Crystal  Space group  Functional  Remark  Result
IrMgLiO$_{4}$  Imma, orthorhombic  r2SCAN  -  per-atom electron population of the occupied Ir(5d) states 6.4; occupied Ir 5d band center relative to the valence band maximum -4.07 eV; per-atom electron population of the occupied O(2p) states 5.1; occupied O 2p band center relative to the valence band maximum -3.53 eV
La3Pd4Zn2  C2/m  r2SCAN  metallic, and in good metals electrons carry most of the heat  bulk modulus divided by modulus of rigidity 5.06; speed of longitudinal sound waves 3.44 km s⁻¹; shear wave velocity 1.36 km s⁻¹; mean sound velocity v$_{m}$ 1.54 km s⁻¹; Debye temperature (Θ$_{D}$) 164 K; lower limit of lattice thermal conductivity 0.43 W m-1 K-1